DFT results

F_O defect in melt-quenched amorphous InGaZnO4 (quench rate: 3 K/ps), at an O site originally bonded to Zn at 2.02 Å, In at 2.07 Å, Zn at 2.10 Å, In at 2.12 Å by HSE06 (relaxed in HSE06) (remark: a learned potential made the glass; not checked against measurements; one site in one model; the ion has left its site, so it's more like an interstitial near a neutral vacancy) => (1−/1+) level's depth below the conduction band minimum -0.68 eV
O_i in a-In-Ga-O (In:Ga = 1:5), at a site where it rests at charge 0 as a peroxide ion, with O bonded to Ga at 1.99 Å, Ga at 2.07 Å, and O bonded to Ga at 1.88 Å, Ga at 2.34 Å by HSE06 (relaxed in HSE06) (remark: a learned potential made the glass; not checked against measurements, and a related check on crystals missed; the RPA puts such levels lower in energy; one site in one model) => (2−/0) level's depth below the conduction band minimum 1.98 eV
H_i in a-In-Zn-O (In:Zn = 2:1), mean over samples by DD-PBE0 (remark: a learned potential made the glass; not checked against measurements) => (+1/-1) CTL below the CBM (minimum-energy site for each charge, hydridic H only at -1) -0.99 eV
F on O's site in amorphous In-Ga-Zn oxide (In:Ga:Zn = 3:1:1), mean over sites by HSE06 (relaxed in HSE06) (remark: a learned potential made the glass; not checked against measurements; some sites trap no further electrons; some of its traps are shallow in r2SCAN, and may ionise in a larger cell) => (1−/1+) level's depth below the conduction band minimum -1.02 eV
O-site N dopant in a-Ga2O3, at an O site originally bonded to Ga at 1.85 Å, Ga at 1.85 Å, Ga at 1.96 Å by HISS (remark: a learned potential made the glass; not checked against measurements, and a related check on crystals missed; a single hole may be bound too weakly; one site in one model) => (0/1+) level's depth below the conduction band minimum 2.20 eV, (1−/0) level's depth below the conduction band minimum 1.49 eV, (0/1+) level relative to the valence band maximum 2.52 eV, (1−/0) level relative to the valence band maximum 3.23 eV
substitutional N at the O site in a-InGaZnO with In:Ga:Zn = 2:3:1, at an O site originally bonded to Ga at 1.86 Å, In at 2.05 Å, Ga at 2.23 Å by hybrid DFT (HSE06) (remark: a learned potential made the glass; not checked against measurements, and a related check on crystals missed; the RPA puts such levels lower in energy; one site in one model; may include the glass's own relaxation) => (1−/1+) level's depth below the conduction band minimum 0.87 eV
O_i in a-In-Zn-O (In:Zn = 1:5), at a site where it rests at charge 0 as a peroxide ion, with O bonded to Zn at 1.99 Å, Zn at 2.01 Å, Zn at 2.30 Å, and O bonded to Zn at 1.96 Å, Zn at 2.05 Å by DFT (r2SCAN) (remark: a learned potential made the glass; not checked against measurements, and a related check on crystals missed; a single hole may be bound too weakly; one site in one model) => (1−/0) level's depth below the conduction band minimum 0.09 eV, (1−/0) level relative to the valence band maximum 0.76 eV
interstitial O in amorphous In-Zn oxide (In:Zn = 5:1), at a site where it rests at charge 0 as a peroxide ion, with O bonded to In at 2.24 Å, In at 2.26 Å, In at 2.48 Å, and O bonded to Zn at 1.99 Å, In at 2.16 Å, In at 2.47 Å by DFT (r2SCAN) (remark: a learned potential made the glass; not checked against measurements, and a related check on crystals missed; a single hole may be bound too weakly; one site in one model; a lower form of another sort isn't counted) => (1−/0) level's depth below the conduction band minimum 0.39 eV, (2−/1−) level's depth below the conduction band minimum 0.55 eV, (1−/0) level relative to the valence band maximum 0.48 eV, (2−/1−) level relative to the valence band maximum 0.32 eV
an O vacancy holding one H in amorphous In-Zn oxide (In:Zn = 1:1), mean over 3 sites with 1 In + 2 Zn around the site by hybrid DFT (HSE06) (remark: a learned potential made the glass; not checked against measurements; the RPA puts such levels lower in energy; leaves out sites that trap nothing; some of its traps are shallow in r2SCAN, and may ionise in a larger cell) => position of the +1/-1 charge-state transition below the conduction band bottom, once each charge state has taken any downhill hop -1.17 eV
interstitial O2 in an amorphous In–Ga–Zn oxide with atomic ratio In:Ga:Zn = 2:1:1, at a site beside a void where it rests at charge 0 as a triplet O2 molecule, with O bonded to In at 2.54 Å, In at 2.57 Å, and O bonded to no metal by DFT (r2SCAN) (remark: a learned potential made the glass; not checked against measurements, and a related check on crystals missed; one site in one model) => (1−/0) level's depth below the conduction band minimum 0.80 eV
hydrogen interstitial defect in amorphous In-Ga-Zn oxide of metal composition In:Ga:Zn = 3:1:2, mean over samples by HSE06 (relaxed in HSE06) (remark: a learned potential made the glass; not checked against measurements; the RPA puts such levels lower in energy; some of its traps are shallow in r2SCAN, and may ionise in a larger cell) => E_CBM − ε(+1/-1), each charge state in its own ground-state site -0.79 eV
amorphous Ga-Zn-O (Ga:Zn = 2:1) containing one interstitial O2 molecule, at a site beside a void where it rests at charge 0 as a triplet O2 molecule, with O bonded to no metal, and O bonded to Zn at 2.49 Å by HISS (remark: a learned potential made the glass; not checked against measurements, and a related check on crystals missed; one site in one model) => (2−/0) level's depth below the conduction band minimum 1.95 eV, (1−/0) level's depth below the conduction band minimum 2.04 eV, (2−/1−) level's depth below the conduction band minimum 1.86 eV
substitutional N at the O site in a-InGaZnO with In:Ga:Zn = 1:2:1, at an O site originally bonded to Ga at 1.82 Å, Ga at 1.87 Å, In at 2.08 Å by HISS (remark: a learned potential made the glass; not checked against measurements, and a related check on crystals missed; one site in one model) => (1−/1+) level's depth below the conduction band minimum 1.61 eV, (1−/1+) level relative to the valence band maximum 2.07 eV
an O vacancy in amorphous Ga-Zn oxide (Ga:Zn = 5:1), 174-atom sample no. 5 by DD-PBE0 (remark: a learned potential made the glass; not checked against measurements) => E_CBM − ε(+2/0), each charge state in its own ground-state site 0.93 eV
self-trapped hole center in the peroxide configuration (q = +2) in amorphous In-Ga-Zn oxide (1:4:1 cation ratio), on atoms within a few Å of an O site at the top of the valence band, originally bonded to Ga at 1.82 Å, Zn at 2.00 Å, In at 2.12 Å by HISS (remark: a learned potential made the glass; not checked against measurements, and a related check on crystals missed; one site in one model) => (0/2+) level's depth below the conduction band minimum 2.85 eV, (0/2+) level relative to the valence band maximum 0.91 eV
F on O's site in amorphous In-Ga oxide (In:Ga = 3:1), at an O site originally bonded to Ga at 1.89 Å, Ga at 1.98 Å, In at 2.15 Å, In at 2.45 Å by hybrid DFT (HSE06) (remark: a learned potential made the glass; not checked against measurements; one site in one model) => (1−/1+) level's depth below the conduction band minimum -1.59 eV
an O vacancy in amorphous In-Ga-Zn oxide (In:Ga:Zn = 1:3:2), 168-atom sample no. 1 by HISS (remark: a learned potential made the glass; not checked against measurements; corrected for the glass's own relaxation) => E_CBM − ε(+2/0), each charge state in its own ground-state site 0.09 eV
one F atom replacing one O atom in amorphous Ga-Zn oxide (Ga:Zn atomic ratio 1:1), at an O site originally bonded to Ga at 1.79 Å, Zn at 1.90 Å, Zn at 1.95 Å by DFT (r2SCAN) (remark: a learned potential made the glass; not checked against measurements; one site in one model; in a larger cell the conduction band may take its electrons; includes a lasting rearrangement of the glass) => (1−/1+) level's depth below the conduction band minimum -0.61 eV
O_i in a-In-Ga-O (In:Ga = 1:1), at a site where it rests at charge 0 as a peroxide ion, with O bonded to Ga at 1.97 Å, In at 2.23 Å, In at 2.53 Å, and O bonded to Ga at 1.85 Å, In at 2.34 Å by DFT (r2SCAN) (remark: a learned potential made the glass; not checked against measurements, and a related check on crystals missed; the RPA puts such levels lower in energy; one site in one model) => (2−/0) level's depth below the conduction band minimum 1.09 eV
interstitial O in amorphous In-Ga-Zn oxide (In:Ga:Zn = 1:3:6), at a site where it rests at charge 0 as a peroxide ion, with O bonded to Ga at 1.92 Å, Zn at 2.13 Å, Zn at 2.19 Å, and O bonded to Zn at 2.08 Å, Ga at 2.08 Å by DD-PBE0 (remark: a learned potential made the glass; not checked against measurements, and a related check on crystals missed; one site in one model; includes a lasting rearrangement of the glass) => (2−/0) level's depth below the conduction band minimum 1.77 eV, (2−/0) level relative to the valence band maximum 1.89 eV
substitutional N at the O site in a-InGaZnO with In:Ga:Zn = 2:1:3, mean over sites by HSE06 (relaxed in HSE06) (remark: a learned potential made the glass; not checked against measurements, and a related check on crystals missed) => (0/1+) level's depth below the conduction band minimum 0.57 eV, (1−/0) level's depth below the conduction band minimum 0.63 eV, (1−/1+) level relative to the valence band maximum 1.63 eV, (0/1+) level relative to the valence band maximum 1.67 eV, (1−/0) level relative to the valence band maximum 1.61 eV
O_i in a-In-Ga-O (In:Ga = 1:2), mean over sites by HISS (remark: a learned potential made the glass; not checked against measurements, and a related check on crystals missed) => (2−/0) level's depth below the conduction band minimum 1.67 eV, (2−/0) level relative to the valence band maximum 2.22 eV
N on O's site in amorphous In-Zn oxide (In:Zn = 1:3), at an O site originally bonded to Zn at 1.93 Å, Zn at 2.02 Å, Zn at 2.03 Å, In at 2.11 Å by hybrid DFT (HSE06) (remark: a learned potential made the glass; not checked against measurements, and a related check on crystals missed; the RPA puts such levels lower in energy; one site in one model) => (1−/1+) level's depth below the conduction band minimum 0.67 eV
one Cl atom replacing one O atom in amorphous In-Zn oxide (In:Zn atomic ratio 1:2), mean over sites by HSE06 (relaxed in HSE06) (remark: a learned potential made the glass; not checked against measurements; some of its traps are shallow in r2SCAN, and may ionise in a larger cell) => (1−/1+) level's depth below the conduction band minimum -0.86 eV
oxygen interstitial defect in amorphous In-Ga-Zn oxide of metal composition In:Ga:Zn = 3:2:1, mean over sites by hybrid DFT (HSE06) (remark: a learned potential made the glass; not checked against measurements, and a related check on crystals missed; the RPA puts such levels lower in energy) => (2−/0) level's depth below the conduction band minimum 0.80 eV
oxygen vacancy in amorphous Ga–Zn–O (Ga:Zn = 1:5), 150-atom sample no. 1 by HISS (remark: a learned potential made the glass; not checked against measurements; corrected for the glass's own relaxation) => E_CBM − ε(+2/0), each charge state in its own ground-state site 0.22 eV